DFT results

DFT (r2SCAN) run on a-InGaZnO₄ cooled at a rate of 3 × 10¹² K/s, Zn atom (bonded to 5 O; 3.68 Å from the defect) at interstitial H (charge +1; as a hydroxyl; nearest metals In at 2.6 Å, Zn at 2.6 Å, In at 2.6 Å, Ga at 2.7 Å and Zn at 2.9 Å) (remark: such values missed their lab check; a learned potential made the glass; includes a lasting rearrangement of the glass) finished: zinc-67 quadrupolar coupling C_Q = 13.9 MHz, quadrupole asymmetry parameter η = 0.61